{"compound": "monoclinic Mn3RhAl4", "space_group": "#10", "method": "DFT-r2SCAN", "NN Rh–Al separation [Å]": 2.55, "NN Mn–Al separation [Å]": 2.61}
{"compound": "orthorhombic LaBeH5", "space_group": "#44", "method": "DFT-r2SCAN", "size of the Be NMR quadrupolar coupling CQ [MHz]": 0.430, "highest nuclear quadrupole resonance frequency of beryllium [MHz]": 0.215}